We ran LDA on ZnPb2SnS4 [C2/m] and found that its volume is 21.9 Å³ per atom.